polar Pca2₁ phase of Hf$_{0.5}$Zr$_{0.5}$O$_2$ with 3.12 cat.% Ba and compensating vacancies on 1.56% of O sites, in-plane lattice fixed to the polar phase's (111) plane at +2% biaxial strain, most stable orientation of this phase, one Zr$_{16}$Hf$_{15}$BaO$_{63}$ special quasirandom structure by HSE06 on r²SCAN+rVV10 geometries (remark: not checked against measurements) => HOMO energy relative to the polar Pca2_1 film, anion-aligned 0.00 eV, conduction band edge relative to that of the polar Pca21 film, with levels aligned at the anions 0.00 eV